First-principles data

| formula | space group | functional | remark | energy relative to the Pmmn order [meV/atom] |
|---|---|---|---|---|
| TaReTe<sub>4</sub> | Pmma | optB88-vdW | doubtful: it includes the strain energy of another functional's geometry | 2.873 |
| TeSeO<sub>4</sub> | Pmm2 | PBEsol+D3(BJ) | doubtful: it includes the strain energy of another functional's geometry | 8.114 |
| NbMoSe<sub>4</sub> | Pmma | rev-vdW-DF2 | doubtful: it includes the strain energy of another functional's geometry | 0.751 |
| Mg<sub>2</sub>SSe | C2/c | r2SCAN | - | 0.269 |
| Pt<sub>2</sub>GeSn | Amm2 | r2SCAN+SOC | doubtful: it includes the strain energy of another functional's geometry | 33.25 |
| RbKC<sub>2</sub> | Pmm2 | HSE06 | - | 33.16 |
| InAu2Bi | Pmma | PET-OMat-S (machine-learned potential) | - | 14.07 |